[r2SCAN] (103) Li6Mg2ZnSi3Te12 surface in I-4: surface energy = 0.34 J/m²
[r2SCAN] (10-11) NaTi2SbO6 surface in R3: surface energy = 0.84 J/m²
[r2SCAN+rVV10] (111) Li7Cu3AlGe4 surface in P-43m, alternative termination: surface energy = 1.06 J/m²
[r2SCAN] Cd2TeS in P-4m2, (100) surface: surface energy = 0.33 J/m²
[r2SCAN] ZnInF3 in P63/mmc, (21-30) surface: surface energy = 0.33 J/m²
[r2SCAN] Lu2W3O12 in Pm, (20-1) surface: surface energy = 0.38 J/m²
[r2SCAN] (111) double perovskite Ca3WO6 surface: surface energy = 1.20 J/m²
[r2SCAN] (111) Sc2GaSi surface in Amm2: surface energy = 1.30 J/m²
[r2SCAN] (201) BeSiS3 surface in P42/mnm (remark: perhaps lowered by a distortion): surface energy = 0.30 J/m²
[r2SCAN+rVV10] ZnAlNOF6 in Pnma, (110) surface: surface energy = 0.63 J/m²
[r2SCAN] ZnSi36C36 in P-3m1, (0001) surface: surface energy = 3.33 J/m²
[r2SCAN] (20-23) CaAs2O6 surface in P63/mcm: surface energy = 0.97 J/m²
[r2SCAN+rVV10] (010) Cs3AlBi2 surface in Pbca (remark: perhaps lowered by a distortion): surface energy = 0.28 J/m²
[r2SCAN+rVV10] (100) ordered In0.75Ga0.25S surface in Pm: surface energy = 0.60 J/m²
[r2SCAN+rVV10] (116) Pd3SeS2 surface in P42/mmc: surface energy = 0.96 J/m²
[r2SCAN] (0001) Rb10Pt9S14 surface in R3m: surface energy = 0.10 J/m²
[r2SCAN] (210) Ba2TiNbO6 surface in Fm-3m: surface energy = 1.34 J/m²
[r2SCAN+rVV10] CIPS (CuInP2S6), (010)-oriented surface (remark: perhaps lowered by a distortion): surface energy = 0.45 J/m²
[r2SCAN+D4] (001) Si3C2S2 surface in P42/nmc: surface energy = 0.14 J/m²
[r2SCAN] (0001) Li2BeNb4O8 surface in R-3m: surface energy = 1.01 J/m²
[r2SCAN+rVV10] Ca4Al2Ge2O10(O2) in P1, (111)-oriented surface (remark: may be polar): surface energy = 1.37 J/m²
[r2SCAN+rVV10] Ag3PS4 in Cm, (010) surface: surface energy = 0.50 J/m²
[r2SCAN+U] (2-1-16) Ca2Fe3Sb(PO4)6 surface in R3 (remark: perhaps lowered by a distortion): surface energy = 0.88 J/m²
[r2SCAN] rutile TiO2 in P42/mnm, (301) surface: surface energy = 1.09 J/m² [measured: TiO2 (rutile, P42/mnm): mean surface energy 2.2 J/m² (surface enthalpy)]
[r2SCAN+rVV10] (130) GaAs5 surface in Pna21 (remark: perhaps lowered by a distortion): surface energy = 0.33 J/m²
[r2SCAN] (41-50) OsSi7 surface in R-3: surface energy = 1.33 J/m²
[r2SCAN] (11-23) TbBiO3 surface in R3c: surface energy = 1.08 J/m²
[r2SCAN+rVV10] (001) Sc2Ge2O7 surface in P43212 (remark: may be polar): surface energy = 1.79 J/m²
[r2SCAN] (10-11) HoV6Sn6 surface in P6/mmm: surface energy = 1.52 J/m²
[r2SCAN+U] ZnMnTi2O6 in R3, (10-14) surface (remark: may be polar): surface energy = 1.92 J/m²
[r2SCAN] Rh2As in Fm-3m, (110) surface: surface energy = 1.64 J/m²
[r2SCAN] (010) Ti2GeO6 surface in Pnnm: surface energy = 1.05 J/m²